DFT results

Compound & Space group & System & Functional & Remark & Result \\
\hline
2H-moly disulfide & P6$_3$/mmc & H interstitial (H$_\text{i}$), Δμ$_i$ = 0 for all elements, relative to the elemental phases & HSE06 & not checked against measurements & formation energy with Fermi level in mid gap 1.37 eV; most stable charge with Fermi level in mid gap 1 e; formation energy with Fermi level at valence band top (charge +1) 0.64 eV; formation energy with Fermi level at valence band top (charge 0) 1.60 eV; formation energy with Fermi level at valence band top (charge -1) 2.78 eV \\
Si(CH$_3$)(OH)$_2$-OSiH$_3$ + H2O reaction (aqueous, HF-assisted, Si-O cleavage, low-k OSG cluster model) & - & 3 more waters included explicitly, 1 mol dm⁻³ etchant, proceeds directly with no adduct & ωB97M-V/SMD//B3LYP-D4 & this method missed its lab check & Gibbs energy barrier at 25 °C (largest rise from the reactants or any minimum reached first) 96.3 kJ/mol; log10 of the Eyring rate per bond in s⁻¹ (25 °C, 1 mol/L of etchant) -4.1; log10 of the second-order Eyring rate constant per bond in L mol⁻¹ s⁻¹ (25 °C, dilute limit) -4.1 \\